Calculations on a neutral missing aluminum atom in GaAlBN3 (Cc) (36-atom simulation cell) with GGA-PBEsol yield a theoretical widest gap near the Fermi level of 3.063 eV and a theoretical gap between filled and empty levels of 0.000 eV.

With r²SCAN+rVV10, we obtain for PbReF6 (R-3) a theoretical widest gap near the Fermi level of 2.350 eV and a theoretical gap between filled and empty levels of 2.350 eV.

With HSE, we obtain for Rb substituting for Ba in Ba2PbB6O12 (R-3) (1 in 4) a theoretical widest gap near the Fermi level of 3.772 eV, a theoretical gap between filled and empty levels of 1.093 eV, a net spin moment of the cell of 1 μB and a largest spin moment on one atom of 0.237 μB.

With HSE, we obtain for a neutral Sb-on-As antisite (site 1 of 4) in Ga8As5Sb3 (P-4) (32-atom cell) a theoretical widest gap near the Fermi level of 0.946 eV and a theoretical gap between filled and empty levels of 0.946 eV.

Calculations on Cd4ZnSe2Te3 (Imm2) with HISS yield a theoretical widest gap near the Fermi level of 1.730 eV and a theoretical gap between filled and empty levels of 1.730 eV.

Calculations on S substituting for Te (4-fold site) in CsLaCdTe3 (Cmcm) (1 in 18) with GGA-PBEsol yield a theoretical widest gap near the Fermi level of 1.611 eV and a theoretical gap between filled and empty levels of 1.611 eV.

Calculations on a sulfur dopant on a selenium site (site 2 of 3) in ordered CdSe0.5Te0.5 (Pmm2) (1 out of 6) with HSE yield a theoretical widest gap near the Fermi level of 1.319 eV and a theoretical gap between filled and empty levels of 1.319 eV.

With r²SCAN, we obtain for a tin dopant on a gallium site (site 2 of 2) in Ga2AlB2P5 (Cm) (1 out of 10) a theoretical widest gap near the Fermi level of 0.963 eV and a theoretical gap between filled and empty levels of 0.000 eV.

Calculations on a neutral Si vacancy (site 1 of 2) in GeSi5N8 (I-4) (28-atom cell) with PBEsol+D3 yield a theoretical widest gap near the Fermi level of 2.948 eV and a theoretical gap between filled and empty levels of 0.000 eV.

Calculations on a neutral missing sulfur atom in Ga2SSe2 (Cm) (30-atom simulation cell) with DD-r²SCANH (remark: doubtful) yield a theoretical widest gap near the Fermi level of 0.821 eV.

Calculations on a bromine dopant on a selenium site (4-fold site) in CaCr2Se4 (P2/m) (1 out of 16) with TASK yield a theoretical widest gap near the Fermi level of 0.654 eV and a theoretical gap between filled and empty levels of 0.000 eV.

Calculations on a neutral missing oxygen atom (site 6 of 6) in SnTaNbO6 (Cm) (27-atom simulation cell) with MVS yield a theoretical widest gap near the Fermi level of 1.124 eV and a theoretical gap between filled and empty levels of 1.124 eV.